Calculated properties

Q: What does PBE give for CuAu-type In$_{0.5}$Ga$_{0.5}$P?
A: The G$_{Hill}$ is 39.15 GPa, the aggregate Young's modulus Y (VRH) is 98.24 GPa, the single-crystal elastic constant C11 is 125.5 GPa, the single-crystal elastic constant C12 is 24.35 GPa and the single-crystal elastic constant C13 is 49.04 GPa.

Task: estimate the rev-vdW-DF2 result for SnGe$_{4}$SSe$_{4}$ (C2/m, monoclinic).
Answer: G$_{Hill}$ 38.04 GPa, aggregate Young's modulus Y (VRH) 92.77 GPa, Poisson's ratio ν$_{H}$ in the Hill approximation 0.219, polycrystalline longitudinal sound velocity 4.459 km/s, v$_{t}$ (polycrystal) 2.673 km/s and Debye temperature from elastic constants 306.9 K

Q: What does r²SCAN+rVV10 give for bcc cobalt metal (remark: doubtful: the cell is unstable against strain in DFT)?
A: The G$_{Hill}$ is 104.2 GPa, the aggregate Young's modulus Y (VRH) is 268.6 GPa, the single-crystal elastic constant C11 is 284.4 GPa, the single-crystal elastic constant C12 is 176.7 GPa and the single-crystal elastic constant C44 is 161.6 GPa.
As measured, Co (P63/mmc) has a shear modulus of 78 GPa. As measured, Co (hcp, P63/mmc) has a Young's modulus of 207 GPa.

Q: What does MACE-MPA-0 (machine-learned potential) give for KMo$_{2}$S$_{6}$ (Fd$\bar{3}$m, cubic)?
A: The G$_{Hill}$ is 14.38 GPa, the aggregate Young's modulus Y (VRH) is 36.71 GPa, the single-crystal elastic constant C11 is 42.97 GPa, the single-crystal elastic constant C12 is 19.60 GPa, the single-crystal elastic constant C44 is 16.51 GPa and the Poisson's ratio ν$_{H}$ in the Hill approximation is 0.277.